(Mg, W)-codoped t-Hf0.5Zr0.5O2 (P42/nmc) with dopants on 3.12% and 3.12% of cation sites, respectively, fully relaxed, single Hf15Zr15MgWO64 SQS by r²SCAN+rVV10 (remark: this method missed its lab check) -> total energy relative to the ferroelectric orthorhombic phase (Pca21) 40.3 meV per formula unit
amorphous InGaZnO4 generated with a cooling rate of 3 K/ps, O atom (bonded to 1 In, 1 Ga and 1 Zn; 2.54 Å from the defect) at interstitial H (charge +1; as a hydroxyl; nearest metals Ga at 2.2 Å, Zn at 2.4 Å, Zn at 2.4 Å, Zn at 2.5 Å and In at 2.7 Å) by LAK on r²SCAN geometries (remark: such values missed their lab check; a learned potential made the glass) -> nuclear quadrupole coupling constant C_Q of ¹⁷O 4.13 MHz
gaseous BMeEt, name: ethyl(methyl)boron by binary-encounter-Bethe (BEB) theory on G0W0 levels//ωB97X-D3(BJ) (remark: not checked against measurements) -> total ionisation cross section σ_ion for 8 eV electrons 0.0924 Å², total ionisation cross section σ_ion for 10 eV electrons 0.411 Å², total ionisation cross section σ_ion for 12 eV electrons 0.722 Å², total ionisation cross section σ_ion for 15 eV electrons 1.75 Å², total ionisation cross section σ_ion for 20 eV electrons 4.47 Å², total ionisation cross section σ_ion for 30 eV electrons 8.28 Å²
reaction Ti(C2H5)CpCl2* → TiCpCl2* + C2H5* on Al-terminated γ-TiAl(110) by optB88-vdW//rev-vdW-DF2 (remark: the same calculation in rev-vdW-DF2 missed its lab check; the program warned about an electronic state) -> forward activation barrier from the adsorbed reactant 0.73 eV
Mn on the Cu site at the CSL interface between Al-terminated θ-CuAl2(001) and Ta-terminated TaN(0001) in the WC structure, solute coverage 1 atom per 1.08 nm², 3:15 coincidence cell, 15° rotation, TaN strained 0.1% and -3.7% by r²SCAN (remark: this method missed its lab check; an idealized interface, with no sites tried inside the TaN; may depend strongly on the coverage; the host has moments that may be an artifact; the conductor would break within itself first; the fracture surfaces are metastable) -> ΔW_sep per solute atom (Rice-Wang), solute on the CuAl2 fracture surface, negative for embrittlement -0.23 eV, solute effect on work of separation, ΔW_sep per unit area, solute on the CuAl2 cleavage surface -0.03 J/m²
amorphous SiO2 between Mo(110) electrodes with 1.8 more O per nm², O atom (bonded to 2 Si at 1.64 to 1.66 Å with an angle of 123°; 2.8 Å from the defect's centre; 3.2 Å into the amorphous SiO2 from the electrode's outer plane) at N on O's site (1.5 Å outside the electrode's outer plane) in a stack by r²SCAN ΔSCF (remark: atoms' shifts narrowly missed their lab check; one small model of the interface; the stack has a lower, rebuilt form; the oxide's binding energies are probably too high) -> O 1s BE (vs. EF, calibrated to one measured line) 531.89 eV
c-silicon, defect pair of a Zn substitutional and Cu at an interstitial site, spin-polarized, total moment 2 μB at charge state +1 and 1 μB at charge state 0 by HSE (remark: the spin is unsure; such energies were too low in their lab check) -> vertical emission energy for radiative electron capture at charge state +1 0.98 eV, vertical photoionisation energy for hole release from charge state +1 0.17 eV
4H-SiC(0001), with one OH on each top Si atom, ordered monolayer of the aminosilane C10H12F5NSi (O-H* + R-SiMe2(NMe2) → O-SiMe2R* + HNMe2, R = pentafluorophenyl), 3.05 molecules per nm², 2 per cell by r²SCAN+rVV10 on rev-vdW-DF2 geometries (remark: not checked against measurements; on the hexagonally stacked one of this polytype's two terraces) -> reaction energy per molecule relative to the uncoated surface and gas-phase molecules (negative = favorable) 0.26 eV